DFT results

Within r²SCAN, an In atom (with a share of the trapped electrons; neighbours O at 2.05, 2.20 and 2.29 Å; H at 1.79 Å; nearest metal In at 2.85 Å; 1.79 Å from the defect) at an O vacancy holding one H (charge -1; as H on metal; the missing O was bonded to 3 In; nearest metals In at 1.9 Å, In at 1.9 Å, In at 2.0 Å, Zn at 2.9 Å and Ga at 3.5 Å) in a-InGaZnO4 (cooling rate 3 K/ps) (remark: such values missed their lab check, which had only other elements; a learned potential made the glass; metals trap two of the electrons, and in HSE06 such forms are almost never as stable as charge +1; includes a lasting rearrangement of the glass) is found to have a quadrupole coupling constant C_Q of ¹¹⁵In of 208 MHz and an EFG asymmetry parameter η of 0.71.